DFT results

- BaSr4Ca4 [I4/mmm], neutral Ba-on-Sr antisite, 27-atom cell, from the pure elements: r²SCAN ΔEf 0.06 eV